Formula & Space group & Case & Theory & Result \\
\hline
MgBiSbF₁₂ & P1, no. 1 & +3% equibiaxial strain in (001) & PET-OMat-S+D3(BJ) (machine-learned potential) & ΔE vs. the undeformed cell 3.800 meV per atom; average in-plane stress (tensile positive) 1.361 GPa \\
PbCd₃Se₂S₂ & C2, no. 5 & [001]–[010] shear strain: +3% & SevenNet-l3i5 (machine-learned potential) & ΔE vs. the undeformed cell 0.737 meV per atom; shear stress 0.262 GPa \\
LiLuNiSn & F4̄3m, no. 216 & +2% biaxial (001) strain at constant perpendicular cell length & LDA & ΔE vs. the undeformed cell 9.234 meV per atom; average in-plane stress (tensile positive) 4.496 GPa \\
FrLuSe2 & R-3m & +1.6% biaxial strain in the (10-10) plane, other dimensions held & r2SCAN+SOC & ΔE vs. the undeformed cell 4.924 meV per atom; average in-plane stress (tensile positive) 1.480 GPa \\
CdCN₂ & R3̄m, no. 166 & [0001]–[112̄0] shear strain: +4.5% & GGA-PBEsol & ΔE vs. the undeformed cell 0.991 meV per atom; shear stress 0.555 GPa \\
TiNiGe & Pnma, no. 62 & -0.75% equibiaxial strain in (001) & rev-vdW-DF2 & ΔE vs. the undeformed cell 1.398 meV per atom; average in-plane stress (tensile positive) -2.063 GPa \\
CaHgCl₂ & R3̄m, no. 166 & [0001]–[112̄0] shear strain: +1.12% & GGA-PBEsol & ΔE vs. the undeformed cell 0.017 meV per atom; shear stress 0.015 GPa \\
Cd₃Zn₂Se₃STe & Cm, no. 8 & +1% strain applied along the [010] axis & GGA-PBEsol & ΔE vs. the undeformed cell 0.434 meV per atom; σ (uniaxial, tension positive) 0.535 GPa \\
InAl₂N₃ & I4̄m2, no. 119 & uniaxially strained by +3% along [110], zero transverse strain & GGA-PBEsol & ΔE vs. the undeformed cell 8.158 meV per atom; σ (uniaxial, tension positive) 7.418 GPa \\
LuBrI2 & P21/m & -0.75% biaxial strain in the (010) plane & rVV10 & ΔE vs. the undeformed cell 0.249 meV per atom; average in-plane stress (tensile positive) -0.224 GPa \\
Zn₂SSe & P4̄m2, no. 115 & +1.6% equibiaxial strain in (001) & LDA & ΔE vs. the undeformed cell 2.874 meV per atom; average in-plane stress (tensile positive) 1.441 GPa \\
PbBrI & P21/m & -1% biaxial strain in the (100) plane & r2SCAN+rVV10 & ΔE vs. the undeformed cell 0.682 meV per atom; average in-plane stress (tensile positive) -0.278 GPa \\